Computed values

Compound; Space group; Method; ΔHf [eV/atom]
orthorhombic La2Mg4NiAg; Amm2, no. 38; r2SCAN; -0.21